* the gas-phase dissociative ionization e⁻ + InMe2(StBu) → InMe(StBu)⁺ + CH3 + 2 e⁻: B2GP-PLYP-D3(BJ)//ωB97X-D3(BJ) (remark: not checked against measurements) 0 K thermochemical threshold energy 8.62 eV
* gas-phase dissociative electron attachment e⁻ + SH(OMe) → SH⁻ + OCH3: r2SCAN-D4//ωB97X-D3(BJ) (remark: not checked against measurements) 0 K thermochemical threshold energy 0.09 eV
* Cl⁻ formation from gaseous MoCl4Br by electron-induced ion-pair dissociation, leaving MoCl3Br⁺: r2SCAN-D4//ωB97X-D3(BJ) (remark: not checked against measurements) 0 K thermochemical threshold energy 7.00 eV
* reaction SbCl2Br(g) + e⁻ → SbClBr⁺(g) + Cl(g) + 2e⁻: B2GP-PLYP-D3(BJ)//ωB97X-D3(BJ) (remark: not checked against measurements) 0 K thermochemical threshold energy 11.44 eV
* Cl⁻ production by DEA to gas-phase WSCl2 with WSCl as the neutral fragment: PBE0-D3(BJ)//ωB97X-D3(BJ) (remark: not checked against measurements; a ground state's spin is unsure) 0 K thermochemical threshold energy 1.01 eV
* gas-phase dissociative electron attachment e⁻ + Sn(vinyl)2 → Sn(vinyl)⁻ + C2H3: ωB97M-V//ωB97X-D3(BJ) (remark: not checked against measurements) 0 K thermochemical threshold energy 1.81 eV
* gas-phase dissociative ionization e⁻ + MoCp2(NH2) → MoCp2⁺ + NH2 + 2 e⁻: ωB97M-V//ωB97X-D3(BJ) (remark: not checked against measurements) 0 K thermochemical threshold energy 8.19 eV
* the gas-phase dissociative electron attachment e⁻ + CoCl2(OMe2) → CoCl(OMe2)⁻ (as loosely held pieces) + Cl: PBE0-D3(BJ)//ωB97X-D3(BJ) (remark: not checked against measurements) 0 K thermochemical threshold energy 3.40 eV
* the gas-phase ion-pair formation e⁻ + AlCl2(NSi2H6) → AlCl2⁻ + NSi2H6⁺ (rearranged) + e⁻: r2SCAN-D4//ωB97X-D3(BJ) (remark: not checked against measurements) 0 K thermochemical threshold energy 8.41 eV
* gas-phase ion-pair formation e⁻ + BeMe → Be⁺ + CH3⁻ + e⁻: r2SCAN-D4//ωB97X-D3(BJ) (remark: not checked against measurements) 0 K thermochemical threshold energy 11.30 eV
* reaction TaBr5(g) + e⁻ → TaBr4⁺(g) + Br(g) + 2e⁻: r2SCAN-D4//ωB97X-D3(BJ) (remark: not checked against measurements) 0 K thermochemical threshold energy 9.76 eV
* reaction AlFCl2(g) + e⁻ → AlFCl⁺(g) + Cl(g) + 2e⁻: ωB97M-V//ωB97X-D3(BJ) (remark: not checked against measurements) 0 K thermochemical threshold energy 13.14 eV
* gas-phase dissociative electron attachment e⁻ + InMe2(tBu) → InMe(tBu) + CH3⁻: r2SCAN-D4//ωB97X-D3(BJ) (remark: not checked against measurements) 0 K thermochemical threshold energy 2.45 eV
* EI fragmentation CF3COOH + e⁻ → [OH]⁺ + CF3CO + 2e⁻ (gas phase), parent molecule: trifluoroacetic acid: ωB97M-V//ωB97X-D3(BJ) 0 K thermochemical threshold energy 17.65 eV
* the gas-phase dissociative electron attachment e⁻ + ZnEt(OH) → ZnEt⁻ + OH: CCSD(T)//ωB97X-D3(BJ) (remark: not checked against measurements) 0 K thermochemical threshold energy 3.63 eV
* polar dissociation of an isolated CHF2CN molecule to CHF2⁺ and CN⁻ by electron impact, parent molecule: difluoroacetonitrile: CCSD(T)//ωB97X-D3(BJ) (remark: not checked against measurements) 0 K thermochemical threshold energy 9.60 eV